Simulation summary

According to r2SCAN, of the electrons alone, at long wavelengths, La3AsO4(AsO4)(N3) in P1, triclinic has a birefringence of 0.141 and a refractive index of 1.960. At the r2SCAN meta-GGA level, Nd2Ti2O7 (neodymium dititanate) in I-42d, tetragonal shows a formation energy of -3.6 eV/atom. According to Boltzmann equation in PET-MAD (on a structure that the potential relaxed and DFT didn't), CaNiF6 in R-3, rhombohedral (temperature: 300) has a mean lattice thermal conductivity at 300 K by the Boltzmann equation in a learned potential of 2.00 W/(m K), a lattice thermal conductivity in its best direction at 300 K by the Boltzmann equation in a learned potential of 2.50 W/(m K), a lattice thermal conductivity in its worst direction at 300 K by the Boltzmann equation in a learned potential of 1.70 W/(m K), a ratio of the best direction's lattice thermal conductivity to the worst's at 300 K by the Boltzmann equation in a learned potential of 1.44, a mean lattice thermal conductivity with one isotope of each element at 300 K by the Boltzmann equation in a learned potential of 2.00 W/(m K) and a mean width of the phonons, as a share of their frequency, at 300 K by the Boltzmann equation in a learned potential of 5.6 %. At the r2SCAN+D4, averaged at 300 K level, emplectite BiCuS2 shows a mean hole mass of 2.341 mₑ.